| crystal | space group | system | measured | theory | result |
|---|---|---|---|---|---|
| trigonal HNaPRb | P3m1, trigonal | constrained to the KNaPH lattice | - | TPSS | calculated direct band gap 1.760 eV |
| wurtzite CdSe | P63mc | - | density 5.653 g/cm³, a = 4.3, c = 7.02 Å (hexagonal, single crystal) | DFT-PBEsol | density 5.624 g/cc; average nearest-neighbor distance ⟨d_NN⟩ 2.636 Å; lattice parameter a 4.309 Å; c 7.030 Å; shortest distance between cadmium and a neighbouring atom 2.636 Å |